{"formula": "hafnium telluride Hf₂Te", "sg": "No. 12", "xc": "r2SCAN", "compression modulus [GPa]": 85}
{"formula": "Sc-Co-Bi compound Sc₅Co₂Bi", "sg": "No. 123", "xc": "r2SCAN+rVV10", "compression modulus [GPa]": 75}
{"formula": "Hf7CuAl", "sg": "Cmmm", "xc": "r2SCAN", "compression modulus [GPa]": 113}
{"formula": "thorium tin oxide Th₂SnO₂", "sg": "No. 139", "xc": "r2SCAN", "compression modulus [GPa]": 112}